DFT results

Crystal & Symmetry & Case & Theory & Result & measured \\
\hline
GeSi3O8 & Cmmm & (001) plane strained biaxially by +1.6% & PET-OMAD-S (machine-learned potential) & strain energy E_s 5.705 meV/atom; ⟨σ_∥⟩ (tension positive) 6.748 GPa & - \\
MgSiO3 & C2/m & under uniaxial strain of +2.25% in the [010] direction & HSE06@PBE & calculated E_gap 6.1 eV & unstrained MgSiO3 (enstatite, Pbca): band gap = 8.8 eV (300 K, normal-incidence specular reflectance) \\